First-principles data

Within PBEsol, the (110) face of rock-salt lithium iodide (8.4 Å thin film) is found to have an ionization potential of 5.85 eV. Experiment gives LiI (Fm-3m) an ionisation energy of 7.3 eV (photoemission threshold).
Within PW91, the (100) face of monoclinic In2O3 (indium(III) oxide) (C2/m, no. 12) (5.8 Å thin film) is found to have an ionization potential of 6.36 eV. In experiments on In2O3 (Ia-3), the ionisation energy is 8.15 eV.